Task: estimate the DFT-PBEsol result for the (100) face of strontium magnesium germanide SrMgGe in Pnma (11.6 Å slab).
Answer: work function Φ 4.16 eV